Computed values

Compound, Space group, Method, Enthalpy of formation [eV per atom]
tetragonal HfZrWAu, "P4/nmm, #129", DFT-r2SCAN, -0.26